MgPb2SSe2 (P-3m1)
functional: MS1
energy of formation: -0.74 eV/atom

SnPtS3Te (P3m1)
functional: DFT-HSE06
remark: doubtful: it includes the strain energy of another functional's geometry
energy of formation: -0.25 eV/atom

RuPt2Al4 (R-3m)
functional: DFT-r2SCAN
energy of formation: -1.03 eV/atom

SrAu5 (P6/mmm)
functional: DFT-HSE06
energy of formation: -0.44 eV/atom

Ag2PbSeTe2 (Cmc21)
functional: DFT (LDA)
remark: doubtful: it includes the strain energy of another functional's geometry
energy of formation: 0.03 eV/atom

Co4Pt5 (I4/mmm)
functional: DFT-PBEsol
energy of formation: -0.06 eV/atom

ordered TaSi0.75Ge0.25 (C2/m)
functional: PET-MAD-S 1.6 (machine-learned potential)
energy of formation: -0.21 eV/atom

La2Pd2SiAs (P-6m2)
functional: vdW-DF-cx
remark: doubtful: it includes the strain energy of another functional's geometry
energy of formation: -1.07 eV/atom